Calculated properties

formula & case & functional & result \\
\hline
fourth transition state in the aqueous cleavage of the Si-O bond of Si(OSiH3)2(OH)-OSiH3 (a cluster model of SiO2) by NH3 & 3 further explicit waters, etchant at 1 mol/L, associative path; at this point: Si-O breaks & ωB97M-V/SMD//B3LYP-D4 & bond order (Wiberg) of the Si–O linkage to the departing fragment 0.18; IAO charge on the central Si atom 1.82 e; partial charge on the leaving oxygen from intrinsic atomic orbital analysis -0.87 e \\
gas-phase DI process e⁻ + CF3COOH → CF3CO2⁺ (weakly associated fragments) + H + 2e⁻ & parent molecule: trifluoroacetic acid & ωB97M-V//ωB97X-D3(BJ) & 0 K thermochemical threshold energy 12.27 eV \\